{"formula": "the second transition state in the aqueous cleavage of the Zn-O bond of Zn(OH)(H2O)2-OIn(OH)2(H2O) (a cluster model of an oxide of In, Ga, Zn or Sn, such as IGZO or ITO) by H3PO4", "case": "3 further explicit waters, etchant at 1 mol/L, a path on which the metal first binds the new group; at this point: Zn-O breaks and H transfer", "xc": "ωB97M-V/SMD//B3LYP-D4", "Zn–O(leaving group) Wiberg bond index": 0.04, "intrinsic atomic orbital (IAO) charge on the Zn center [e]": 1.55, "charge of the departing O atom in the intrinsic atomic orbital basis [e]": -0.95}